Computed values

At the r²SCAN + SOC level, conduction electrons in cubic SrHfO3 shows a maximum power factor per unit relaxation time (PF/τ) for Seebeck magnitudes ≥ 100 μV/K at room temperature of 7.1 ×10¹⁰ W/(m K² s) and a maximum power factor per unit relaxation time (PF/τ) for Seebeck magnitudes ≥ 100 μV/K at 600 K of 25 ×10¹⁰ W/(m K² s). At the r²SCAN+U level, ZrV3O9 (space group Cc) shows a phonon free energy Fph(50 K) of 71 meV per atom, a phonon free energy Fph(100 K) of 69 meV per atom, a phonon free energy Fph(200 K) of 58 meV per atom, a phonon free energy Fph(298 K) of 39 meV per atom, a phonon free energy Fph(600 K) of -52 meV per atom and a phonon free energy Fph(1000 K) of -228 meV per atom. At the r2SCAN level, YAlO2S (space group P4mm) (at 300 K) shows a phonon frequency below which 50% of the heat is carried for a grain size of 100 nm of 135 1/cm and a phonon frequency below which 90% of the heat is carried for a grain size of 100 nm of 398 1/cm. According to r²SCAN+U, YNi2SbO6 (space group R3) has a ΔHf of -2.09 eV/atom. According to r2SCAN, Ba6Y2W3O18 (space group R-3m) (temp. 300 K) has a lattice thermal conductivity of 1.9 W m-1 K-1, a lattice thermal conductivity κl in the absence of isotopic disorder of 1.9 W m-1 K-1, a κph with boundary scattering for 100 nm grains of 1.7 W m-1 K-1, a thermal diffusivity due to phonons of 0.85 mm²/s, a constant-volume heat capacity of 2.27 MJ/(m³ K) and a heat-capacity-weighted anharmonic linewidth (% of frequency) of 3.0. According to r²SCAN + SOC, conduction electrons in chalcopyrite AgGaSe2 has a thermopower at 600 K for a doping level of 1e+18 cm⁻³ of -300 μV K⁻¹, a thermopower at 600 K for a doping level of 1e+19 cm⁻³ of -130 μV K⁻¹ and a thermopower at 600 K for a doping level of 1e+20 cm⁻³ of -42 μV K⁻¹. According to r²SCAN+U, CaCoP2O7 (space group P-1) (temp. 600 K) has a median MFP of heat-carrying phonons of 1.5 nm, a median vg of heat-carrying phonons of 2.7 km s⁻¹ and a thermal-conductivity-weighted median phonon lifetime of 0.58 ps. At the r2SCAN level, NaAlMo2O8 (space group C2/c) shows an averaged Na self-IFC of 38 N/m, an averaged Al self-IFC of 280 N/m, an averaged Mo self-IFC of 993 N/m and an averaged O self-IFC of 285 N/m. According to r2SCAN, ScInF6 (space group R-3) (temp. 300 K) has a lattice thermal conductivity κL of an individual 100 nm crystallite along the a axis of 2.5 W m-1 K-1, a lattice thermal conductivity κL of an individual 100 nm crystallite along the b axis of 2.5 W m-1 K-1 and a lattice thermal conductivity along the c axis within a single 100 nm grain of 3.3 W m-1 K-1. According to r²SCAN + SOC, p-type conduction in MgGa2TeO6 (space group C2/c) has a thermopower at 900 K for a doping level of 1e+18 cm⁻³ of 832 μV K⁻¹, a thermopower at 900 K for a doping level of 1e+19 cm⁻³ of 633 μV K⁻¹, a thermopower at 900 K for a doping level of 1e+20 cm⁻³ of 435 μV K⁻¹ and a thermopower at 900 K for a doping level of 1e+21 cm⁻³ of 234 μV K⁻¹. According to r²SCAN + SOC, p-type conduction in Sr2OI2 (space group Ibam) has a thermopower at 900 K for a doping level of 1e+18 cm⁻³ of 749 μV K⁻¹, a thermopower at 900 K for a doping level of 1e+19 cm⁻³ of 551 μV K⁻¹, a thermopower at 900 K for a doping level of 1e+20 cm⁻³ of 354 μV K⁻¹ and a thermopower at 900 K for a doping level of 1e+21 cm⁻³ of 169 μV K⁻¹. According to HSE06 + SOC, conduction electrons in NaScS2 (space group R-3m) has a thermopower at room temperature for a doping level of 1e+18 cm⁻³ of -565 μV K⁻¹, a thermopower at room temperature for a doping level of 1e+19 cm⁻³ of -368 μV K⁻¹, a thermopower at room temperature for a doping level of 1e+20 cm⁻³ of -182 μV K⁻¹ and a thermopower at room temperature for a doping level of 1e+21 cm⁻³ of -54 μV K⁻¹. At the r2SCAN level, SrAlON (space group Pca21) shows a 1D u_rms(Sr) at 0 K of 0.043 Å, a 1D u_rms(Al) at 0 K of 0.043 Å, a 1D u_rms(O) at 0 K of 0.063 Å and a 1D u_rms(N) at 0 K of 0.054 Å. At the r²SCAN+rVV10 level, Ba6PtS5 (space group C2/m) shows an averaged Ba self-IFC of 70 N/m, an averaged Pt self-IFC of 45 N/m and an averaged S self-IFC of 62 N/m. At the PBEsol level, MnCoAl2 (space group P4/mmm) shows an electron-phonon resistivity at 300 K of 9.9 μΩ cm. At the r2SCAN level, MgIn2SnO6 (space group R3) shows a first moment of the normalized magnesium partial phonon density of states of 309 1/cm, a first moment of the normalized indium partial phonon density of states of 174 1/cm, a first moment of the normalized tin partial phonon density of states of 214 1/cm and a first moment of the normalized oxygen partial phonon density of states of 444 1/cm. According to r²SCAN + SOC, p-type conduction in Al2GeTe (space group I-42d) has a thermopower at 600 K for a doping level of 1e+18 cm⁻³ of 586 μV K⁻¹, a thermopower at 600 K for a doping level of 1e+19 cm⁻³ of 392 μV K⁻¹, a thermopower at 600 K for a doping level of 1e+20 cm⁻³ of 218 μV K⁻¹ and a thermopower at 600 K for a doping level of 1e+21 cm⁻³ of 89 μV K⁻¹. At the r²SCAN + SOC level, p-type conduction in BaMgSi (space group Pnma) (remark: The undoped crystal's own electrons and holes change the coefficient by 10 μV/K or more up to 10¹⁸ per cm³ at 300 K, up to 10¹⁹ at 600 K and up to 10²⁰ at 900 K, and the second set's often at heavier doping and lower temperature too. Those values hang on the gap, and on giving electrons and holes the same relaxation time. r2SCAN usually makes a gap too narrow. HSE06 gives these bands a gap of 0.37 eV) shows a maximum PF/τ at room temperature of 18 ×10¹⁰ W/(m K² s), a maximum PF/τ at 600 K of 38 ×10¹⁰ W/(m K² s) and a maximum PF/τ at 900 K of 53 ×10¹⁰ W/(m K² s). At the r2SCAN level, BaAgSeF (space group P4/nmm) shows a clamped-ion dielectric permittivity ε(∞) of 5.08, an ionic dielectric constant of 9.01, an optical index n of 2.25, an optical birefringence of 0.271, an electronic zero-frequency reflectivity R(0) of 0.149 and an electronic polarizability of 12.4 Å³ per formula unit. According to r²SCAN + SOC, conduction electrons in MoO2F2 (space group Pmc21) has a maximum PF/τ at room temperature of 12 ×10¹⁰ W/(m K² s), a maximum PF/τ at 600 K of 23 ×10¹⁰ W/(m K² s) and a maximum PF/τ at 900 K of 33 ×10¹⁰ W/(m K² s). At the r2SCAN level, Ca2CuRh3O8 (space group Cm) (at 300 K) shows a lattice thermal conductivity κL of an individual 100 nm crystallite along the a axis of 6.0 W m-1 K-1, a lattice thermal conductivity κL of an individual 100 nm crystallite along the b axis of 7.1 W m-1 K-1 and a lattice thermal conductivity along the c axis within a single 100 nm grain of 4.9 W m-1 K-1. At the r2SCAN level, AgMnCrS4 (space group Imma) shows a nearest-neighbour bond length d(Mn–S) of 2.38 Å, a nearest-neighbour bond length d(Cr–S) of 2.40 Å and a nearest-neighbour bond length d(Ag–S) of 2.44 Å. According to r²SCAN+U, CaZnCo2F8 (space group Cmmm) has an rms displacement of Ca along the a axis at 298 K of 0.126 Å, a Ca rms displacement from equilibrium along b, ⟨u_b²⟩^(1/2), at 298 K of 0.093 Å, an rms displacement of Ca along c at 298 K of 0.080 Å, an rms displacement of Zn along the a axis at 298 K of 0.094 Å, a Zn rms displacement from equilibrium along b, ⟨u_b²⟩^(1/2), at 298 K of 0.098 Å and an rms displacement of Zn along c at 298 K of 0.078 Å. According to r2SCAN, SrCaLaBiO6 (space group Pc) (remark: signs depend on the cell's orientation) has a second-order nonlinear coefficient d32 of 2.06 pm/V, a second-order nonlinear coefficient d31 of -1.49 pm/V, a second-order nonlinear coefficient d12 of 1.17 pm/V, a second-order nonlinear coefficient d11 of -1.15 pm/V, a second-order nonlinear coefficient d13 of 0.43 pm/V and a second-order nonlinear coefficient d33 of -0.37 pm/V.